Computed values

Q: What does LDA give for Hf2TaNbGe2 (hafnium tantalum niobium germanide) (space group Immm)?
A: The density of states within about 0.4 eV of the Fermi level is 0.490 states/eV per atom.

Task: estimate the HSE result for Bi1 P1 Sr2 Zn1 (space group Cmc21).
Answer: computed widest gap near the Fermi level 0.327 eV and computed gap between filled and empty levels 0.327 eV

Task: estimate the SevenNet-l3i5 (machine-learned potential) result for intermetallic NbRu2Fe (space group P4/mmm) (remark: without LO-TO splitting).
Answer: highest zone-center phonon frequency 284 cm-1

Q: What does HSE give for the (10-10) surface of NbCoP (space group P-62m) (10.4 Å film)?
A: The computed band gap is 0.00 eV.